Compound, Space group, System, Theory, "Seebeck coefficient (1e+18 cm⁻³ doping, 300 K) [μV K⁻¹]", "Seebeck coefficient (1e+19 cm⁻³ doping, 300 K) [μV K⁻¹]", "Seebeck coefficient (1e+20 cm⁻³ doping, 300 K) [μV K⁻¹]", "Seebeck coefficient (1e+21 cm⁻³ doping, 300 K) [μV K⁻¹]"
KPrO2, R-3m, hole carriers, HSE06 hybrid DFT, 813, 615, 420, 241